Relaxed structures from a DFT study of H2 adsorbed on fluorinated wurtzite ZnO(10-10), with 11.9 F per nm²

They can include metastable forms and reference structures, such as a clean host or a free molecule. Learned potentials proposed many of the starting structures, and made any amorphous part.

A slab (F32H2O48Zn64), relaxed in r2SCAN+rVV10 with the first 72 atoms held:
146
Lattice="12.9027 0 0 0 10.3924 0 0 0 30" pbc="T T F"
F 0.228 5.084 5
F 6.679 5.086 5.002
F 0.231 10.291 5
F 6.679 10.28 5.001
F 3.348 4.795 5.56
F 9.8 4.792 5.567
F 3.35 9.99 5.565
F 9.803 9.985 5.575
Zn 5.143 0.086 6.165
Zn 11.598 0.092 6.163
Zn 5.142 5.278 6.165
Zn 11.596 5.282 6.166
Zn 1.609 5.006 6.352
Zn 8.059 5.004 6.354
Zn 1.609 10.204 6.354
Zn 8.057 10.197 6.355
O 4.894 1.881 6.752
O 11.345 1.885 6.753
O 4.891 7.072 6.755
O 11.343 7.074 6.755
F 1.657 1.815 6.924
F 8.106 1.809 6.923
F 1.655 7.01 6.924
F 8.105 7.008 6.924
Zn 6.365 2.623 7.646
Zn 12.816 2.628 7.646
O 0.067 4.546 7.565
O 6.515 4.541 7.564
Zn 6.362 7.818 7.645
Zn 12.815 7.821 7.645
O 0.065 9.74 7.562
O 6.511 9.736 7.564
Zn 3.394 2.386 7.68
Zn 9.843 2.387 7.68
Zn 3.392 7.582 7.68
Zn 9.842 7.583 7.68
F 2.96 4.326 7.984
F 9.396 4.321 7.989
F 2.952 9.521 7.987
F 9.393 9.515 7.994
Zn 0.012 5.168 9.414
Zn 6.463 5.165 9.413
Zn 0.011 10.362 9.412
Zn 6.462 10.361 9.413
O 0.015 1.943 9.505
O 6.466 1.941 9.506
O 0.015 7.141 9.506
O 6.466 7.138 9.506
O 3.229 1.921 9.574
O 9.68 1.92 9.573
O 3.228 7.118 9.574
O 9.68 7.115 9.574
Zn 3.212 5.186 9.766
Zn 9.664 5.185 9.766
Zn 3.213 10.382 9.767
Zn 9.664 10.382 9.767
Zn 1.595 2.583 10.441
Zn 4.875 2.57 10.447
Zn 8.046 2.583 10.441
Zn 11.327 2.569 10.447
Zn 1.595 7.781 10.441
Zn 4.876 7.765 10.447
Zn 8.047 7.78 10.441
Zn 11.326 7.766 10.447
O 1.552 4.545 10.519
O 4.884 4.542 10.481
O 8.002 4.544 10.52
O 11.336 4.541 10.481
O 1.551 9.742 10.519
O 4.884 9.737 10.481
O 8.002 9.741 10.52
O 11.336 9.738 10.481
O 1.55 1.963 12.309
O 4.893 1.953 12.343
O 8.001 1.961 12.31
O 11.344 1.954 12.343
Zn 4.902 5.176 12.346
Zn 11.358 5.177 12.345
O 1.551 7.159 12.309
O 4.894 7.151 12.344
O 8.002 7.156 12.31
O 11.344 7.152 12.344
Zn 4.905 10.371 12.347
Zn 11.354 10.37 12.348
Zn 1.569 0 12.375
Zn 1.569 5.195 12.376
Zn 8.02 5.193 12.376
Zn 8.021 10.389 12.377
Zn 9.666 2.601 13.05
Zn 3.217 7.799 13.049
Zn 3.217 2.602 13.05
Zn 9.666 7.794 13.055
O 3.234 4.539 13.211
O 9.69 4.539 13.203
O 3.235 9.736 13.209
O 9.686 9.732 13.211
O 6.457 4.548 13.33
O 0.01 4.552 13.337
O 0.01 9.748 13.335
O 6.461 9.744 13.336
Zn 0.016 2.581 13.422
Zn 6.467 2.578 13.426
Zn 0.017 7.777 13.423
Zn 6.469 7.774 13.427
F 2.957 1.746 14.831
F 9.409 1.741 14.829
F 2.96 6.943 14.83
F 9.412 6.939 14.838
Zn 3.396 4.998 15.106
Zn 9.854 4.994 15.099
Zn 3.395 10.193 15.103
Zn 9.846 10.189 15.107
Zn 6.36 0.034 15.192
Zn 12.814 0.045 15.189
Zn 6.359 5.237 15.185
Zn 12.812 5.238 15.193
O 0.069 1.962 15.271
O 6.515 1.951 15.274
O 0.069 7.155 15.271
O 6.522 7.152 15.277
F 8.113 4.397 15.82
F 1.664 4.429 15.884
F 1.663 9.622 15.881
F 8.114 9.617 15.882
O 4.878 4.497 16.064
O 11.33 4.498 16.07
O 4.874 9.688 16.063
O 11.332 9.696 16.063
Zn 1.614 2.431 16.473
Zn 8.066 2.429 16.468
Zn 1.615 7.625 16.472
Zn 8.063 7.619 16.487
Zn 5.142 2.706 16.656
Zn 11.593 2.706 16.661
Zn 5.139 7.899 16.66
Zn 11.6 7.907 16.658
F 3.352 2.215 17.259
F 9.803 2.211 17.257
F 3.35 7.403 17.261
F 9.808 7.426 17.265
F 0.232 2.538 17.823
F 6.687 2.568 17.821
F 0.234 7.734 17.824
F 6.676 7.753 17.828
H 8.078 5.049 18.545
H 8.737 5.392 18.478

A slab (F32H2O48Zn64), relaxed in r2SCAN+rVV10 with the first 72 atoms held:
146
Lattice="12.9027 0 0 0 10.3924 0 0 0 30" pbc="T T F"
F 0.228 5.084 5
F 6.679 5.086 5.002
F 0.231 10.291 5
F 6.679 10.28 5.001
F 3.348 4.795 5.56
F 9.8 4.792 5.567
F 3.35 9.99 5.565
F 9.803 9.985 5.575
Zn 5.143 0.086 6.165
Zn 11.598 0.092 6.163
Zn 5.142 5.278 6.165
Zn 11.596 5.282 6.166
Zn 1.609 5.006 6.352
Zn 8.059 5.004 6.354
Zn 1.609 10.204 6.354
Zn 8.057 10.197 6.355
O 4.894 1.881 6.752
O 11.345 1.885 6.753
O 4.891 7.072 6.755
O 11.343 7.074 6.755
F 1.657 1.815 6.924
F 8.106 1.809 6.923
F 1.655 7.01 6.924
F 8.105 7.008 6.924
Zn 6.365 2.623 7.646
Zn 12.816 2.628 7.646
O 0.067 4.546 7.565
O 6.515 4.541 7.564
Zn 6.362 7.818 7.645
Zn 12.815 7.821 7.645
O 0.065 9.74 7.562
O 6.511 9.736 7.564
Zn 3.394 2.386 7.68
Zn 9.843 2.387 7.68
Zn 3.392 7.582 7.68
Zn 9.842 7.583 7.68
F 2.96 4.326 7.984
F 9.396 4.321 7.989
F 2.952 9.521 7.987
F 9.393 9.515 7.994
Zn 0.012 5.168 9.414
Zn 6.463 5.165 9.413
Zn 0.011 10.362 9.412
Zn 6.462 10.361 9.413
O 0.015 1.943 9.505
O 6.466 1.941 9.506
O 0.015 7.141 9.506
O 6.466 7.138 9.506
O 3.229 1.921 9.574
O 9.68 1.92 9.573
O 3.228 7.118 9.574
O 9.68 7.115 9.574
Zn 3.212 5.186 9.766
Zn 9.664 5.185 9.766
Zn 3.213 10.382 9.767
Zn 9.664 10.382 9.767
Zn 1.595 2.583 10.441
Zn 4.875 2.57 10.447
Zn 8.046 2.583 10.441
Zn 11.327 2.569 10.447
Zn 1.595 7.781 10.441
Zn 4.876 7.765 10.447
Zn 8.047 7.78 10.441
Zn 11.326 7.766 10.447
O 1.552 4.545 10.519
O 4.884 4.542 10.481
O 8.002 4.544 10.52
O 11.336 4.541 10.481
O 1.551 9.742 10.519
O 4.884 9.737 10.481
O 8.002 9.741 10.52
O 11.336 9.738 10.481
O 1.55 1.963 12.309
O 4.892 1.953 12.343
O 8.001 1.96 12.31
O 11.344 1.954 12.343
Zn 4.902 5.176 12.346
Zn 11.358 5.177 12.345
O 1.551 7.159 12.309
O 4.894 7.152 12.345
O 8.002 7.156 12.31
O 11.344 7.152 12.344
Zn 4.905 10.37 12.348
Zn 11.353 10.37 12.348
Zn 1.568 0 12.374
Zn 1.569 5.196 12.376
Zn 8.02 5.192 12.376
Zn 8.02 10.389 12.377
Zn 3.216 2.602 13.049
Zn 3.216 7.799 13.05
Zn 9.666 2.6 13.051
Zn 9.666 7.794 13.055
O 3.234 4.54 13.211
O 9.69 4.538 13.203
O 3.233 9.737 13.208
O 9.686 9.732 13.211
O 6.457 4.548 13.331
O 0.01 4.552 13.337
O 0.009 9.748 13.336
O 6.461 9.743 13.336
Zn 0.015 2.582 13.422
Zn 6.467 2.578 13.425
Zn 0.017 7.778 13.423
Zn 6.469 7.772 13.428
F 2.957 1.748 14.831
F 9.408 1.739 14.83
F 2.962 6.943 14.831
F 9.411 6.938 14.837
Zn 3.397 4.997 15.106
Zn 9.855 4.994 15.098
Zn 3.392 10.195 15.102
Zn 9.844 10.186 15.107
Zn 6.36 0.033 15.192
Zn 12.812 0.046 15.189
Zn 6.359 5.235 15.186
Zn 12.813 5.239 15.192
O 0.067 1.963 15.271
O 6.514 1.95 15.272
O 0.07 7.156 15.271
O 6.521 7.151 15.279
F 8.114 4.394 15.819
F 1.664 4.429 15.884
F 1.661 9.623 15.881
F 8.113 9.615 15.883
O 4.878 4.495 16.065
O 11.33 4.5 16.07
O 4.872 9.688 16.061
O 11.331 9.696 16.064
Zn 1.612 2.432 16.473
Zn 8.064 2.426 16.468
Zn 1.614 7.626 16.472
Zn 8.06 7.617 16.491
Zn 5.14 2.702 16.654
Zn 11.592 2.707 16.661
Zn 5.135 7.9 16.657
Zn 11.599 7.907 16.658
F 3.35 2.215 17.259
F 9.801 2.216 17.258
F 3.348 7.404 17.262
F 9.807 7.427 17.265
F 0.23 2.539 17.824
F 6.683 2.558 17.82
F 0.233 7.732 17.824
F 6.67 7.758 17.829
H 7.927 5.193 18.521
H 8.636 5.411 18.453

A slab (F32H2O48Zn64), relaxed in r2SCAN+rVV10 with the first 72 atoms held:
146
Lattice="12.9027 0 0 0 10.3924 0 0 0 30" pbc="T T F"
F 0.228 5.084 5
F 6.679 5.086 5.002
F 0.231 10.291 5
F 6.679 10.28 5.001
F 3.348 4.795 5.56
F 9.8 4.792 5.567
F 3.35 9.99 5.565
F 9.803 9.985 5.575
Zn 5.143 0.086 6.165
Zn 11.598 0.092 6.163
Zn 5.142 5.278 6.165
Zn 11.596 5.282 6.166
Zn 1.609 5.006 6.352
Zn 8.059 5.004 6.354
Zn 1.609 10.204 6.354
Zn 8.057 10.197 6.355
O 4.894 1.881 6.752
O 11.345 1.885 6.753
O 4.891 7.072 6.755
O 11.343 7.074 6.755
F 1.657 1.815 6.924
F 8.106 1.809 6.923
F 1.655 7.01 6.924
F 8.105 7.008 6.924
Zn 6.365 2.623 7.646
Zn 12.816 2.628 7.646
O 0.067 4.546 7.565
O 6.515 4.541 7.564
Zn 6.362 7.818 7.645
Zn 12.815 7.821 7.645
O 0.065 9.74 7.562
O 6.511 9.736 7.564
Zn 3.394 2.386 7.68
Zn 9.843 2.387 7.68
Zn 3.392 7.582 7.68
Zn 9.842 7.583 7.68
F 2.96 4.326 7.984
F 9.396 4.321 7.989
F 2.952 9.521 7.987
F 9.393 9.515 7.994
Zn 0.012 5.168 9.414
Zn 6.463 5.165 9.413
Zn 0.011 10.362 9.412
Zn 6.462 10.361 9.413
O 0.015 1.943 9.505
O 6.466 1.941 9.506
O 0.015 7.141 9.506
O 6.466 7.138 9.506
O 3.229 1.921 9.574
O 9.68 1.92 9.573
O 3.228 7.118 9.574
O 9.68 7.115 9.574
Zn 3.212 5.186 9.766
Zn 9.664 5.185 9.766
Zn 3.213 10.382 9.767
Zn 9.664 10.382 9.767
Zn 1.595 2.583 10.441
Zn 4.875 2.57 10.447
Zn 8.046 2.583 10.441
Zn 11.327 2.569 10.447
Zn 1.595 7.781 10.441
Zn 4.876 7.765 10.447
Zn 8.047 7.78 10.441
Zn 11.326 7.766 10.447
O 1.552 4.545 10.519
O 4.884 4.542 10.481
O 8.002 4.544 10.52
O 11.336 4.541 10.481
O 1.551 9.742 10.519
O 4.884 9.737 10.481
O 8.002 9.741 10.52
O 11.336 9.738 10.481
O 1.55 1.963 12.309
O 4.893 1.953 12.343
O 8.001 1.961 12.31
O 11.344 1.954 12.343
Zn 4.902 5.176 12.346
Zn 11.358 5.177 12.345
O 1.55 7.159 12.309
O 4.894 7.151 12.345
O 8.002 7.156 12.31
O 11.345 7.152 12.344
Zn 4.905 10.371 12.347
Zn 11.354 10.371 12.348
Zn 1.568 0 12.374
Zn 1.569 5.196 12.375
Zn 8.02 5.192 12.376
Zn 8.021 10.389 12.377
Zn 3.217 2.602 13.05
Zn 9.666 2.601 13.05
Zn 3.216 7.799 13.049
Zn 9.667 7.794 13.055
O 3.233 4.54 13.211
O 9.69 4.539 13.204
O 3.234 9.737 13.208
O 9.686 9.732 13.211
O 6.457 4.548 13.33
O 0.009 4.552 13.338
O 0.009 9.748 13.335
O 6.461 9.744 13.336
Zn 0.015 2.582 13.422
Zn 6.467 2.578 13.426
Zn 0.017 7.778 13.423
Zn 6.469 7.773 13.427
F 2.957 1.747 14.831
F 9.409 1.741 14.829
F 2.961 6.944 14.831
F 9.412 6.939 14.837
Zn 3.396 4.998 15.105
Zn 9.855 4.994 15.098
Zn 3.393 10.194 15.103
Zn 9.845 10.188 15.107
Zn 6.36 0.034 15.192
Zn 12.813 0.046 15.189
Zn 6.359 5.236 15.185
Zn 12.812 5.239 15.193
O 0.068 1.963 15.271
O 6.515 1.951 15.274
O 0.069 7.156 15.271
O 6.522 7.152 15.277
F 8.113 4.396 15.82
F 1.663 4.429 15.884
F 1.662 9.623 15.881
F 8.114 9.617 15.882
O 4.878 4.496 16.064
O 11.33 4.499 16.071
O 4.873 9.688 16.062
O 11.332 9.696 16.064
Zn 1.613 2.432 16.473
Zn 8.066 2.427 16.468
Zn 1.614 7.625 16.472
Zn 8.062 7.618 16.488
Zn 5.142 2.705 16.654
Zn 11.593 2.706 16.661
Zn 5.137 7.899 16.659
Zn 11.599 7.908 16.658
F 3.352 2.216 17.259
F 9.803 2.212 17.258
F 3.349 7.404 17.262
F 9.808 7.428 17.265
F 0.231 2.537 17.823
F 6.686 2.566 17.82
F 0.233 7.732 17.824
F 6.673 7.756 17.828
H 8.007 5.114 18.53
H 8.685 5.417 18.478

A slab (F32H2O48Zn64), relaxed in r2SCAN+rVV10 with the first 72 atoms held:
146
Lattice="12.9027 0 0 0 10.3924 0 0 0 30" pbc="T T F"
F 0.228 5.084 5
F 6.679 5.086 5.002
F 0.231 10.291 5
F 6.679 10.28 5.001
F 3.348 4.795 5.56
F 9.8 4.792 5.567
F 3.35 9.99 5.565
F 9.803 9.985 5.575
Zn 5.143 0.086 6.165
Zn 11.598 0.092 6.163
Zn 5.142 5.278 6.165
Zn 11.596 5.282 6.166
Zn 1.609 5.006 6.352
Zn 8.059 5.004 6.354
Zn 1.609 10.204 6.354
Zn 8.057 10.197 6.355
O 4.894 1.881 6.752
O 11.345 1.885 6.753
O 4.891 7.072 6.755
O 11.343 7.074 6.755
F 1.657 1.815 6.924
F 8.106 1.809 6.923
F 1.655 7.01 6.924
F 8.105 7.008 6.924
Zn 6.365 2.623 7.646
Zn 12.816 2.628 7.646
O 0.067 4.546 7.565
O 6.515 4.541 7.564
Zn 6.362 7.818 7.645
Zn 12.815 7.821 7.645
O 0.065 9.74 7.562
O 6.511 9.736 7.564
Zn 3.394 2.386 7.68
Zn 9.843 2.387 7.68
Zn 3.392 7.582 7.68
Zn 9.842 7.583 7.68
F 2.96 4.326 7.984
F 9.396 4.321 7.989
F 2.952 9.521 7.987
F 9.393 9.515 7.994
Zn 0.012 5.168 9.414
Zn 6.463 5.165 9.413
Zn 0.011 10.362 9.412
Zn 6.462 10.361 9.413
O 0.015 1.943 9.505
O 6.466 1.941 9.506
O 0.015 7.141 9.506
O 6.466 7.138 9.506
O 3.229 1.921 9.574
O 9.68 1.92 9.573
O 3.228 7.118 9.574
O 9.68 7.115 9.574
Zn 3.212 5.186 9.766
Zn 9.664 5.185 9.766
Zn 3.213 10.382 9.767
Zn 9.664 10.382 9.767
Zn 1.595 2.583 10.441
Zn 4.875 2.57 10.447
Zn 8.046 2.583 10.441
Zn 11.327 2.569 10.447
Zn 1.595 7.781 10.441
Zn 4.876 7.765 10.447
Zn 8.047 7.78 10.441
Zn 11.326 7.766 10.447
O 1.552 4.545 10.519
O 4.884 4.542 10.481
O 8.002 4.544 10.52
O 11.336 4.541 10.481
O 1.551 9.742 10.519
O 4.884 9.737 10.481
O 8.002 9.741 10.52
O 11.336 9.738 10.481
O 1.55 1.963 12.309
O 4.893 1.953 12.344
O 8.001 1.961 12.31
O 11.344 1.954 12.343
Zn 4.902 5.176 12.346
Zn 11.358 5.177 12.345
O 1.551 7.159 12.309
O 4.894 7.151 12.345
O 8.002 7.156 12.31
O 11.345 7.152 12.344
Zn 4.905 10.371 12.347
Zn 11.354 10.37 12.348
Zn 1.569 0 12.375
Zn 1.569 5.195 12.376
Zn 8.02 5.192 12.376
Zn 8.021 10.39 12.377
Zn 9.667 2.601 13.05
Zn 3.216 7.799 13.049
Zn 3.217 2.602 13.05
Zn 9.667 7.794 13.054
O 3.234 4.539 13.211
O 9.69 4.539 13.204
O 3.234 9.736 13.209
O 9.686 9.732 13.211
O 6.457 4.548 13.331
O 0.009 4.552 13.337
O 0.01 9.748 13.335
O 6.461 9.744 13.336
Zn 0.015 2.581 13.422
Zn 6.467 2.578 13.426
Zn 0.017 7.777 13.423
Zn 6.469 7.774 13.426
F 2.958 1.746 14.831
F 9.409 1.741 14.829
F 2.961 6.944 14.831
F 9.413 6.939 14.837
Zn 3.396 4.998 15.105
Zn 9.855 4.994 15.099
Zn 3.394 10.193 15.104
Zn 9.845 10.189 15.107
Zn 6.361 0.033 15.193
Zn 12.813 0.046 15.189
Zn 6.359 5.236 15.185
Zn 12.812 5.238 15.193
O 0.069 1.962 15.271
O 6.515 1.95 15.274
O 0.069 7.155 15.271
O 6.522 7.152 15.277
F 8.113 4.397 15.821
F 1.664 4.429 15.884
F 1.662 9.623 15.881
F 8.114 9.616 15.883
O 4.878 4.497 16.064
O 11.33 4.498 16.071
O 4.874 9.687 16.063
O 11.332 9.696 16.064
Zn 1.614 2.431 16.473
Zn 8.066 2.428 16.468
Zn 1.614 7.625 16.472
Zn 8.063 7.618 16.487
Zn 5.143 2.705 16.655
Zn 11.594 2.705 16.661
Zn 5.138 7.898 16.659
Zn 11.599 7.907 16.658
F 3.352 2.216 17.259
F 9.803 2.211 17.258
F 3.349 7.403 17.261
F 9.808 7.426 17.265
F 0.232 2.537 17.823
F 6.687 2.567 17.82
F 0.234 7.732 17.824
F 6.675 7.75 17.828
H 8.056 5.073 18.546
H 8.723 5.4 18.487
